compound & symmetry & theory & result \\
\hline
K2CrO3 & C2/c & r2SCAN + spin-orbit coupling & magnetic anisotropy constant 0.037 MJ/m³; magnetic anisotropy energy 0.021 meV per magnetic atom; spin magnetisation 0.25 T \\
Sc$_3$PtC (scandium platinum carbide) & Imma, #74 & r2SCAN & elastic constant (C44) 48.2 GPa; elastic constant (C55) 55.9 GPa; elastic constant (C66) 55.6 GPa \\
ZnRu$_{10}$Nb$_{5}$B$_{4}$ & P4/m & r2SCAN & mean Bader basin volume (Nb) 12.7 Å³; mean Bader basin volume (Ru) 15.7 Å³; mean Bader basin volume (Zn) 11.1 Å³; mean Bader basin volume (B) 7.2 Å³ \\
Sc(NO$_3$)$_2$(OH)·3H$_2$O & P$\bar{1}$, #2 & r2SCAN+rVV10 & elastic constant (C45) -1.8 GPa; elastic constant (C46) -0.1 GPa; elastic constant (C56) -5.7 GPa \\